Simulation summary

1. diamond cubic Si, Ga–Cu defect pair (Ga_Si–Cuᵢ), charge state 0: r2SCAN (remark: such values missed their lab check; one k-point can split like atoms by about 0.3 eV; the frozen core may make Si's shifts 10 to 20% too large) initial-state Si 2p binding-energy shift from the perfect crystal (mean over 3 atoms 2.3 Å from the defect's centre) -0.15 eV, initial-state Si 2p binding-energy shift from the perfect crystal (mean over 3 atoms 3.1 Å from the defect's centre) 0.17 eV, initial-state Si 2p binding-energy shift from the perfect crystal (one atom 3.5 Å from the defect's centre) -0.21 eV, initial-state Si 2p binding-energy shift from the perfect crystal (mean over 2 atoms 3.6 Å from the defect's centre) 0.20 eV, initial-state Si 2p binding-energy shift from the perfect crystal (one atom 3.7 Å from the defect's centre) 0.19 eV, initial-state Si 2p binding-energy shift from the perfect crystal (one atom 4.0 Å from the defect's centre) -0.05 eV